Calculated properties

According to r2SCAN with a full core hole, an O atom (neighbours Ga at 1.88 Å (which has 4 O), Ga at 2.00 Å (6 O), In at 2.27 Å (6 O), In at 2.43 Å (6 O)) in a-In-Ga-O (cation ratio In:Ga = 1:1) (defect-free quenched configuration #6, spectral broadening 1 eV, measured ZnO peak used as the energy calibration standard) (remark: such values missed their lab check; a learned potential made the glass) has an oxygen K-edge photoabsorption onset (defined by σ reaching 0.25 Mb) of 532.10 eV, an O K-edge absorption centroid position in the 528–548 eV window of 538.62 eV, an O K-edge XAS peak position (1st of 2 peaks) of 533.8 eV and an energy position of oxygen K-edge XANES peak 2 of 2 of 537.8 eV.

According to GGA-PBEsol, Pd diffusion along the coincidence interface of Rh(111) with Ti-terminated TiN(111) (matched at 16:13 surface cells, rotated by 13.9°, TiN strained by -0.4% and -0.4%) (remark: the same calculation in r2SCAN missed its lab check; an idealized interface) has an energy of substitutional Pd relative to the lowest-energy Pd configuration there of 0.00 eV.

At the r²SCAN level, an O atom (bonded to 2 In and 1 Ga at 1.85 to 2.14 Å) in amorphous multicomponent oxide with In, Ga and Zn cations in a mole ratio of 3:1:1 (quenched sample no. 5, free of defects) (remark: such values missed their lab check; a learned potential made the glass) shows a C_Q(¹⁷O) of 5.14 MHz and an asymmetry parameter of the nuclear quadrupole interaction of 0.21.

At the HSE06 on r2SCAN+rVV10 geometries level, anatase-structured TiO₂–ZrO₂ ordered as a (001) superlattice (alternating 2 and 1 cation layers, stress-free, space group C2/c) (remark: not checked against measurements) shows a computed band gap of 4.0 eV.

At the rev-vdW-DF2 level, the reaction Ta(CH3O)5(NH3)* → Ta(CH3OH)(CH3O)4(NH2)* on N-terminated ε-TaN(10-11) (remark: this method puts whole depositions too far uphill) shows a reaction energy at infinite separation of the adsorbed species of 0.57 eV.

According to HSE06 on r2SCAN geometries, an O atom (bonded to 2 Ga and 1 Zn; 3.02 Å from the defect) at an O vacancy with two H 3.4 and 5.8 Å away (charge +2; as one H on metal and a hydroxyl; the missing O was bonded to 2 Ga and 1 Zn; the metals nearest to the vacant site are Ga at 1.7 Å, Ga at 2.0 Å, Zn at 2.2 Å, Ga at 3.3 Å and Zn at 3.4 Å) in amorphous Ga-Zn oxide (Ga:Zn = 2:1) (remark: such values missed their lab check; a learned potential made the glass; includes a lasting rearrangement of the glass) has a C_Q(¹⁷O) of 4.73 MHz.

At the r2SCAN on HSE06 geometries level, Ge on Al's site next to Ti on Al's site in wurtzite AlN (space group P63mc) (charge -1, spin 1/2, about Cs symmetry, nucleus: Al with 4 N at 1.83 to 1.91 Å, 3.29 Å from the atom with the most spin, mean of 2 alike) (remark: the isotropic part lacks core polarization) shows a ²⁷Al isotropic hyperfine coupling constant of 8.46 MHz and a ²⁷Al anisotropic hyperfine constant b (A∥ = a + 2b) of 0.72 MHz.

At the PBEsol on r2SCAN geometries level, Bi interstitial in a-Ti₃₈B₂₅N₃₇ (largest interstitial voids as initial sites, relaxed, arithmetic mean over sites) (remark: the same calculation in r2SCAN missed its lab check; a learned potential made the glass; other atoms move most in some hops; single hops understate the barrier to diffusion) shows a migration barrier of the lowest-energy single hop, relative to its starting site of 3.00 eV and a solution energy at the easiest hop's saddle against bulk Bi of 5.74 eV.

According to RPBE//rev-vdW-DF2, the elementary step CH₃CH(CH₃)OH* → CH₃C(CH₃)OH* + H* on I-covered Mo(110) with 5.3 preadsorbed I atoms per nm² (A = 1.12 nm²) (remark: the layer rearranges into a higher form than its reference, and a lower one may exist; the reactant is unbound in this method, so this means little) has an energy barrier for the surface reaction from the adsorbed initial state of 2.12 eV.

At the RPBE//r2SCAN+rVV10 level, the reaction O(surface) + 2 HCl(g) → 2 Cl(surface) + H2O(g) on initially adsorbate-free anatase TiO₂(001) with 7.0 × 10¹⁴ O atoms/cm² replaced, 2 Cl for each O (cell area 1.28 nm²) (remark: not checked against measurements; a rebuilt layer, which a real surface needn't reach; the starting surface has a lower form) shows a mean differential reaction energy over the range from zero to this coverage of -0.57 eV and a mean reaction energy between 5.5 nm⁻² and this coverage of 0.18 eV.

At the PBEsol ΔSCF on r2SCAN+rVV10 geometries level, an O atom (bonded to Ru, and to 2 Hf of the surface; one of 2 alike) of intact adsorbed RuO4 on clean monoclinic HfO₂(001) surface (at a coverage of 0.95/nm²) (remark: not checked against measurements; the surface is metastable, as it has a lower form; a bond of the surface opens) shows an O 1s core-level shift (CLS) from the line of O bound to Ru in gas-phase RuO₄ of -2.79 eV.

According to PBEsol ΔSCF on HSE06 geometries, an O atom (bonded to 2 Al at 1.71 to 2.11 Å and 1 Ga at 1.88 Å; 1.4 Å from the defect's centre; 0.8 Å into the amorphous Al2O3 from the interface) at an O vacancy (charge 0; at the interface) in a stack of Al2O3 on cation-terminated In0.5Ga0.5As(001) (remark: atoms' shifts narrowly missed their lab check; one small model of the interface; the alloy is an ordered stand-in; includes a wider rearrangement of the stack; its carriers may lie in a trap of the stack's own; atoms move off their sites) has an O 1s core-level shift relative to the same atom in the defect-free structure of 0.15 eV, a ΔE_B^initial(O 1s) vs. the same atom without the defect of 0.83 eV and a screening part of the defect-induced O 1s core-level shift (same atom, with vs. without the defect) of -0.68 eV.

At the HSE level, a Si atom (bonded to 1 H at 1.48 Å, 2 O at 1.64 to 1.65 Å and 1 Si at 2.31 Å; bonded to the added H; 0.2 Å into the Si0.5Ge0.5 from the interface) at interstitial H (charge 0; spin moment 1 μB; 0.6 Å into the amorphous SiO2 from the interface) in a stack of SiO₂ on Si₀.₅Ge₀.₅(001) biaxially strained to the Si lattice constant (remark: one small model of the interface; the alloy is an ordered stand-in; includes a wider rearrangement of the stack) shows an IAO atomic charge of silicon in the electronic ground state of 1.13 e.

At the rev-vdW-DF2 level, the band of the wag of BH2 bonded to Si (one mode per cell) at the reacting site after the step BH3(g) → BH2* + H* (at two neighbouring top atoms (bare Si and bare Si)) on otherwise H-passivated (111) surface of Si (simulation cell of 1.2 nm²) (remark: not checked against measurements; the product may have lower forms) shows an out-of-plane IR intensity per cell of 2.8 km/mol.

At the r2SCAN+rVV10 level, the band of the symmetric Ru-C stretch of CH bonded to two C and Ru (one mode per cell) at the reacting site after the step O-H* + Ru(EtCp)2 → O-Ru(EtCp)* + EtCpH on hydroxyl-terminated α-Al₂O₃(0001) (15.3 μ-OH/nm²) (simulation cell of 1.4 nm²) (remark: the product may have lower forms) shows an average length of the stretching bonds of 2.107 angstrom and a bond-projected interatomic force constant in Cartesian coordinates of 8.9 eV/Å².

At the r²SCAN level, Ge diffusion along the coincidence interface of Cu(111) with N-terminated TiN(111) (matched at 4:3 surface cells, rotated by 30°, TiN strained by -2.4% and -2.4%) (remark: this method missed its lab check; an idealized interface) shows a segregation energy referenced to the solute's lowest-energy site in bulk Cu (negative values favor segregation) of 0.06 eV.